| compound | space group | system | theory | V/N [Å^3/atom] |
|---|---|---|---|---|
| LaLuAl2O6 | Imm2 | - | GGA-PBE | 10.7 |
| TiTaRuCo5 | Pmm2 | - | MACE-MPA-0 (machine-learned potential) | 12.4 |
| Cu2Zn | I4/mmm | - | GGA-PBE | 12.7 |
| Ni6GaSi | P4/mmm | uniaxial strain ε = -1% along [110] | DFT-LDA | 10.3 |